DFT results

amorphous indium gallium zinc oxide with an atomic ratio of In:Ga:Zn = 3:2:1, In atom (bonded to 5 O at 2.09 to 2.35 Å), quenched, defect-free, sample ID 2; DFT-r2SCAN (remark: such values missed their lab check, which had only other elements; a learned potential made the glass); ¹¹⁵In nuclear quadrupole coupling constant (C_Q): 82 MHz; asymmetry parameter of the nuclear quadrupole interaction: 0.67
amorphous indium gallium zinc oxide with an atomic ratio of In:Ga:Zn = 1:2:1, In atom (bonded to 5 O; 3.00 Å from the defect) at an O vacancy (charge +2; the missing O was bonded to 2 In and 1 Ga; nearest metals In at 2.4 Å, Ga at 2.6 Å, Ga at 2.8 Å, In at 3.0 Å and Ga at 3.2 Å); HSE06 on r2SCAN geometries (remark: such values missed their lab check, which had only other elements; a learned potential made the glass); ¹¹⁵In nuclear quadrupole coupling constant (C_Q): -316 MHz
amorphous indium gallium zinc oxide with an atomic ratio of In:Ga:Zn = 5:1:3, In atom (bonded to 4 O and 1 H; to 5 O without the defect; 2.03 Å from the defect) at interstitial H (charge -1; as H on metal; nearest metals In at 2.0 Å, In at 2.0 Å, Zn at 2.4 Å, Zn at 2.8 Å and In at 3.6 Å); HSE06 on r2SCAN geometries (remark: such values missed their lab check, which had only other elements; a learned potential made the glass; usually not the lowest form at this charge); ¹¹⁵In nuclear quadrupole coupling constant (C_Q): -171 MHz
glassy InGaZnO₄, In atom (bonded to 6 O at 2.12 to 2.21 Å), quenched, defect-free, sample ID 8; HSE06 on r2SCAN geometries (remark: such values missed their lab check, which had only other elements; a learned potential made the glass); ¹¹⁵In nuclear quadrupole coupling constant (C_Q): 134 MHz
amorphous indium gallium zinc oxide with an atomic ratio of In:Ga:Zn = 10:1:1, In atom (with a share of the trapped electrons; neighbours O at 2.16, 2.17, 2.35 and 2.48 Å; nearest metal Zn at 2.57 Å; 2.58 Å from the defect) at interstitial H (charge -1; as a hydroxyl; nearest metals In at 2.6 Å, Ga at 2.6 Å, Ga at 2.8 Å, In at 2.8 Å and In at 3.1 Å); DFT-r2SCAN (remark: such values missed their lab check, which had only other elements; a learned potential made the glass; it may ionize in a larger cell; metals trap two of the electrons, and in HSE06 such forms are almost never as stable as charge +1; includes a lasting rearrangement of the glass); ¹¹⁵In nuclear quadrupole coupling constant (C_Q): -381 MHz; asymmetry parameter of the nuclear quadrupole interaction: 0.31
a-In-Ga-O (cation ratio In:Ga = 1:5), In atom (with a share of the trapped electrons; neighbours O at 2.23, 2.43, 2.44 and 2.44 Å; nearest metal Ga at 3.04 Å; 2.01 Å from the defect) at an O vacancy holding one H (charge -1; as H on metal; the missing O was bonded to 1 In and 2 Ga; nearest metals Ga at 1.9 Å, In at 2.0 Å, Ga at 2.4 Å, Ga at 3.4 Å and Ga at 3.6 Å); DFT-r2SCAN (remark: such values missed their lab check, which had only other elements; a learned potential made the glass; metals trap two of the electrons, and in HSE06 such forms are almost never as stable as charge +1); ¹¹⁵In nuclear quadrupole coupling constant (C_Q): -301 MHz; asymmetry parameter of the nuclear quadrupole interaction: 0.48
amorphous indium gallium zinc oxide with an atomic ratio of In:Ga:Zn = 4:1:1, In atom (bonded to 6 O; 2.95 Å from the defect) at interstitial H (charge +1; as a hydroxyl; nearest metals Ga at 2.4 Å, In at 2.6 Å, In at 2.6 Å, In at 2.9 Å and Ga at 3.2 Å); LAK on r2SCAN geometries (remark: such values missed their lab check, which had only other elements; a learned potential made the glass; the sign means little, as η is near 1); ¹¹⁵In nuclear quadrupole coupling constant (C_Q): -122 MHz
amorphous indium gallium zinc oxide with an atomic ratio of In:Ga:Zn = 3:1:2, In atom (bonded to 5 O; 3.26 Å from the defect) at interstitial H (charge +1; as a hydroxyl; nearest metals In at 2.6 Å, In at 2.6 Å, In at 2.7 Å, In at 3.1 Å and In at 3.3 Å); LAK on r2SCAN geometries (remark: such values missed their lab check, which had only other elements; a learned potential made the glass; the sign means little, as η is near 1); ¹¹⁵In nuclear quadrupole coupling constant (C_Q): -171 MHz